Computed values

According to r2SCAN + SOC, chalcopyrite CdGeAs$_{2}$ (remark: The undoped crystal's own electrons and holes change the coefficient by 10 μV/K or more up to 10¹⁹ per cm³ at 600 K and up to 10¹⁹ at 900 K, and the second set's often at heavier doping and lower temperature too. Those values, of which some even have their sign reversed, hang on the gap, and on giving electrons and holes the same relaxation time. r2SCAN usually makes a gap too narrow. HSE06 gives these bands a gap of 0.52 eV) has a undoped Seebeck coefficient (300 K) of -172 μV/K, a undoped Seebeck coefficient (600 K) of -110 μV/K and a undoped Seebeck coefficient (900 K) of -85 μV/K. According to DFT-r2SCAN, SmPS$_{4}$ (space group I4$_{1}$/acd) has a mean on site force constant (Sm) of 109 N/m, a mean on site force constant (P) of 394 N/m and a mean on site force constant (S) of 153 N/m. At the r2SCAN+U level, MgNiCo$_{3}$O$_{8}$ (space group R$\bar{3}$m) (at 600 K) shows a lattice thermal conductivity (a) of 11 W/(m K), a lattice thermal conductivity (b) of 11 W/(m K) and a lattice thermal conductivity (c) of 4.5 W/(m K). According to DFT-r2SCAN, theta-Al$_{2}$O$_{3}$ has a percent change of axes for 1 percent of volume (a) of 0.42, a percent change of axes for 1 percent of volume (b) of 0.31 and a percent change of axes for 1 percent of volume (c) of 0.27. At the DFT-r2SCAN level, Ca$_{2}$MgP$_{2}$ (space group Cmc2$_{1}$) (remark: without LO-TO splitting) shows a highest zone-center phonon of 362 cm⁻¹. According to DFT-r2SCAN, LuCuO2 (space group P63/mmc) (at 600 K) has a frequency below which heat is carried in 100 nm grains (50%) of 63 cm-1 and a frequency below which heat is carried in 100 nm grains (90%) of 165 cm-1. According to PBEsol + SOC, Hf$_{2}$Zn (space group I4/mmm) has a plasma energy of 4.2 eV, a root mean square Fermi speed of 0.43 ×10⁶ m/s, a states of both spins at Fermi level of 0.70 per eV per atom, an electron phonon coupling lambda of 0.46, a transport electron phonon coupling of 0.49 and a phonon energy below which half of the transport coupling lies of 12 meV. At the DFT-r2SCAN level, TaRuSb (space group F-43m) shows a rms displacement along one axis at 298 K (Ta) of 0.057 Å, a rms displacement along one axis at 298 K (Ru) of 0.057 Å and a rms displacement along one axis at 298 K (Sb) of 0.061 Å. At the HSE06 + SOC level, electrons in BaAl2As2 (space group P21/c) shows a highest power factor over relaxation time (300 K) of 9.6 ×10¹⁰ W/(m K² s), a highest power factor over relaxation time (600 K) of 23 ×10¹⁰ W/(m K² s) and a highest power factor over relaxation time (900 K) of 34 ×10¹⁰ W/(m K² s). According to PBEsol + SOC, CrSi2-type TaGe$_{2}$ has a plasma energy of 3.7 eV, a root mean square Fermi speed of 0.45 ×10⁶ m/s, a coupling weighted logarithmic mean phonon energy of 16 meV, a coupling weighted root mean square phonon energy of 18 meV, a lambda times mean square phonon energy of 170 meV² and a phonon energy below which half of lambda lies of 16 meV. At the DFT-r2SCAN level, TmAgS2 (space group I41md) (remark: 4f levels left out) shows a spontaneous polarisation of 11.6 μC/cm², a switching barrier upper bound of 3.1 meV/atom, a polar well depth upper bound of 3.1 meV/atom, an ideal switching field upper bound of 3.1 MV/cm and a non-polar reference's energy above the crystal of 3.1 meV/atom. According to HSE06 + SOC, Be2SnGeAs4 (space group I-4) has a undoped conductivity over relaxation time (a, 600 K) of 4.7e-05 ×10¹⁸ per Ω m s, a undoped conductivity over relaxation time (a, 900 K) of 0.0049 ×10¹⁸ per Ω m s, a undoped conductivity over relaxation time (c, 600 K) of 2.6e-05 ×10¹⁸ per Ω m s and a undoped conductivity over relaxation time (c, 900 K) of 0.0030 ×10¹⁸ per Ω m s.